Computed values

With HSE06 hybrid DFT, we obtain for HgSiF6 (space group R-3) a heat of formation of -2.65 eV/atom. With r2SCAN meta-GGA, we obtain for Ti4Ru3Cu (space group Pmmm) a heat of formation of -0.63 eV/atom. Calculations on tetragonal As<sub>3</sub>Ga<sub>4</sub>Sb (space group I-42m) with AM05 yield a heat of formation of -0.29 eV/atom. With MS2, we obtain for tetragonal Ga<sub>2</sub>MgSe<sub>4</sub> (space group P-42m) a heat of formation of -0.82 eV/atom. Calculations on MgZnCd5O7 (space group Cm) with r2SCAN meta-GGA yield a heat of formation of -1.46 eV/atom. With PET-OMAD-S (machine-learned potential), we obtain for trigonal Al<sub>3</sub>RhTi<sub>2</sub> (space group P3m1) a heat of formation of -0.33 eV/atom. With WC, we obtain for half-Heusler NaMgP (space group F-43m) a heat of formation of -0.55 eV/atom. With DFT (PBEsol), we obtain for RbKCl2F2 (space group Cmcm) a heat of formation of -1.87 eV/atom.